homogeneous gas reaction in which Pt(CH3)2(CO) oxidatively adds SiH4 to afford PtH(SiH3)(CH3)2(CO) by ωB97X-D3(BJ) → Hirshfeld charge on the Pt in the first reactant 0.26 e, Si-H distance (reacting bond in the second reactant) 1.48 Å, Si-H Mayer bond order (reacting bond in the second reactant) 0.96, Hirshfeld charge on the Si in the second reactant 0.29 e
the gas-phase oxidative addition PtCl2(CO) + H2O → PtH(OH)Cl2(CO) by ωB97X-D3(BJ) → Hirshfeld charge on the Pt in the first reactant 0.41 e, O-H distance (reacting bond in the second reactant) 0.96 Å, O-H Mayer bond order (reacting bond in the second reactant) 1.00, Hirshfeld charge on the O in the second reactant -0.33 e
homogeneous gas reaction in which Pt(CH3)2 oxidatively adds Si2H6 to afford Pt(SiH3)2(CH3)2 by ωB97X-D3(BJ) → Hirshfeld charge on the Pt in the first reactant 0.17 e, Si-Si distance (reacting bond in the second reactant) 2.33 Å, Si-Si Mayer bond order (reacting bond in the second reactant) 0.95, Hirshfeld charge on the Si at the reaction site in the second reactant 0.2 e
homogeneous gas reaction in which PtCl2(CO)2 oxidatively adds H2O to afford PtH(OH)Cl2(CO)2 by ωB97X-D3(BJ) → Hirshfeld charge on the Pt in the first reactant 0.33 e, O-H distance (reacting bond in the second reactant) 0.96 Å, O-H Mayer bond order (reacting bond in the second reactant) 1.00, Hirshfeld charge on the O in the second reactant -0.33 e